crystal & symmetry & system & measured & theory & remark & result \\
\hline
Sr2TiRuO6 & P4/mmm & -2.25% biaxial strain in the (001) plane & - & PBEsol & - & lattice strain perpendicular to the (001) planes 1.399 % \\
zirconium diselenide & P-3m1, no. 164 & - & - & PBE+D3(BJ) & - & K$_0$ 36 GPa \\
HgZnSeTe & R3m & -1% biaxial strain in the (10-10) plane & - & Stillinger-Weber (force field) & - & volume 27.4 Å³/atom \\
MoO$_8$V$_3$ & C2/m, no. 12 & (001) plane strained biaxially by -1.5% & - & r2SCAN & - & volume 10.1 Å³/atom \\
CSi$_6$Sn & P-42m, no. 111 & uniaxially strained by +1.5% along [001] & - & SevenNet-l3i5 (machine-learned potential) & - & E$_{strained}$ − E$_{unstrained}$ 0.867 meV per atom; uniaxial stress σ (positive in tension) 0.991 GPa \\
AlBiO$_6$Sc$_2$ & R3, no. 146 & uniaxially strained by -2% along [0001] & - & WC & - & volume 11.8 Å³/atom \\
AlAuSn$_2$ & P-3m1, no. 164 & - & - & PBEsol & - & ΔH$_f$ -0.12 eV/atom \\
ordered AlP$_{0.2}$As$_{0.8}$ & R3m, no. 160 & - & - & PBEsol & - & electron effective mass m* 0.32 m0 \\
orthorhombic In$_2$GaAlN$_4$ & Aem2 & - & - & GFN1-xTB (tight binding) & - & volume 14.7 Å³/atom \\
BiSb$_3$SeTe$_5$ & R3m, no. 160 & uniaxially strained by +3% along [1-100], zero transverse strain & - & RPBE+D3 & doubtful: the gap is so narrow that the bands may be crossed or inverted & calculated VBM–CBM gap 0.09 eV \\
AgIn & P-6m2 & - & - & LDA & - & DOS within ~0.2 eV of E$_F$ 0.272 states/eV per atom \\
PZT 50/50 & P4mm, no. 99 & uniaxially strained by -3% along [001] & - & HSE03 & - & calculated VBM–CBM gap 3.50 eV \\
H$_2$Na$_5$P$_6$Sb$_5$ & Cm, no. 8 & - & - & HSE06@PBE & - & calculated minimum direct band gap 1.211 eV \\
B$_3$GaP$_4$ & P-43m, no. 215 & P-42m configuration & - & PBE & doubtful: it includes the strain energy of another functional's geometry & relative energy vs. P-43m ordering -0.013 meV per atom \\
niobium arsenide & I4$_1$md, no. 109 & (001) plane strained biaxially by -1.2% & - & PBEsol & - & lattice strain perpendicular to the (001) planes 1.441 % \\
B$_3$Ba$_3$CaF$_3$Mg$_2$O$_9$ & R3, no. 146 & - & - & SevenNet-0 (machine-learned potential) & - & elastic stiffness coefficient c$_{44}$ 25.02 GPa; Hill-averaged Poisson ratio 0.353; aggregate compressional wave velocity V$_P$ 5.149 km/s; polycrystalline transverse sound velocity 2.455 km/s; Debye characteristic temperature from elastic data 336.5 K \\
Pt4GeSi3 & R3m & - & - & LDA & - & calculated VBM–CBM gap 0.00 eV \\
WMoB4 & R-3m & - & - & PET-OMAD-S (machine-learned potential) & - & elastic stiffness coefficient c$_{44}$ 217.0 GPa \\
CaNaSb & P4/nmm, no. 129 & - & - & r2SCAN+D3(BJ) & - & calculated minimum direct band gap 1.707 eV \\
gold & - & (001) plane strained biaxially by -2.25% & - & r2SCAN & - & DOS within ~0.2 eV of E$_F$ 0.268 states/eV per atom; mean carrier speed at the Fermi energy 14.33 10⁵ m/s; direction-averaged in-plane stress σ$_{ip}$ (positive for tension) -1.692 GPa \\
ordered ZnS$_{0.5}$Se$_{0.5}$ & R3m, no. 160 & uniaxially strained by +2.4% along [0001], zero transverse strain & - & PBEsol & doubtful & static relative permittivity 10.1 \\
Ta$_3$V$_8$W & R3m, no. 160 & (0001) plane strained biaxially by -2.4% & - & PBE & - & DOS within ~0.4 eV of E$_F$ 0.795 states/eV per atom; E$_{strained}$ − E$_{unstrained}$ 15.99 meV per atom; direction-averaged in-plane stress σ$_{ip}$ (positive for tension) -7.767 GPa \\
AgAsCa & P6$_3$/mmc, no. 194 & uniaxially strained by +3% along [11-20] & - & r2SCAN & - & E$_{strained}$ − E$_{unstrained}$ 6.098 meV per atom; uniaxial stress σ (positive in tension) 2.970 GPa \\
1T-TiS2 & P-3m1 & - & - & r2SCAN+rVV10 & without LO-TO splitting & highest Γ-point phonon frequency 380 1/cm \\
Pt$_3$Se$_8$Zr & P2/m, no. 10 & under 4 GPa pressure & - & PBE & - & DOS within ~0.4 eV of E$_F$ 0.287 states/eV per atom \\
PbSi2Ge3 & P3m1 & +2.25% biaxial strain in the (0001) plane & - & PBE & - & lattice strain perpendicular to the (0001) planes -1.260 % \\
L12 FeNi$_3$ & Pm-3m, no. 221 & (001) plane strained biaxially by +2% & unstrained FeNi3 (Cu3Au type, Pm-3m): saturation moment per atom = 1.2 μB (ordered, approximate) & LDA & - & magnetic moment 1.16 Bohr magnetons per atom \\
Co$_3$Rh & P-6m2, no. 187 & uniaxially strained by +1.2% along [0001] & - & PET-OMat-S (machine-learned potential) & - & volume 11.9 Å³/atom \\
Cl$_6$Pb$_2$Zn & I4/mmm, no. 139 & - & - & r2SCAN+rVV10 & - & volume 23.5 Å³/atom \\
F$_8$SbTa & P2/m, no. 10 & - & - & SevenNet-0+D3(BJ) (machine-learned potential) & - & ΔH$_f$ -2.70 eV/atom \\
Nb$_2$O$_6$PbSr & I-42m, no. 121 & - & - & revPBE & - & DOS within ~0.2 eV of E$_F$ 0.327 states/eV per atom \\
cesium fluoride & - & atomically thin sheet, at the lattice parameters of TlF & - & r2SCAN & - & average nearest-neighbor distance 2.728 Å; geometric thickness (center to center of the outermost atoms) 3.663 Å; average distance from the Cs site to its 5 nearest neighbors 2.753 Å \\